Simulation summary

HSE06+D3 run on SnBr₃ (space group C2/m) finished: calculated lowest direct bandgap = 3.244 eV
LDA run on BeCd3SeTe3 (space group Pmm2) finished: average volume per atom = 28.1 A^3/atom
WC run on In₂O (space group P6₃mc), on the lattice of Sc2O finished: D(E) averaged from about 0.2 eV below to about 0.2 eV above E_F = 0.302 states/eV per atom
optB86b-vdW run on P₂SSe₂ (space group R3̄m) finished: average volume per atom = 19.9 A^3/atom
PET-OMat-S (machine-learned potential) run on RbCO₃ (space group R3̄c), -3.6% biaxial strain in the (11-20) plane finished: softest optical mode frequency at q = 0 (negative if unstable) = 25.66 cm⁻¹
CHGNet 0.3.0 (machine-learned potential) run on Ti₂AlN (space group P6₃/mmc), +0.5% biaxial strain in the (0001) plane finished: softest optical mode frequency at q = 0 (negative if unstable) = 38.44 cm⁻¹
HSE06 run on BaSrCa₂O₂Te₂ (space group P3m1), +3.6% biaxial strain in the (0001) plane, other dimensions held finished: calculated energy band gap = 2.86 eV
PBEsol run on LaLiZn₂Al (space group Imm2) finished: average volume per atom = 19.6 A^3/atom